DFT results

Zn3Ga2Ge3N8 [P-4, #81] by DFT-r2SCAN → bulk modulus K 190 GPa
Sr2Cu2ZrS5 [C2/m, #12] by DFT-r2SCAN → bulk modulus K 63 GPa
ErPt7 [Fm-3m, #225] by DFT-r2SCAN → bulk modulus K 228 GPa
Ga24OsB7N32 [P1, #1] by DFT-r2SCAN → bulk modulus K 200 GPa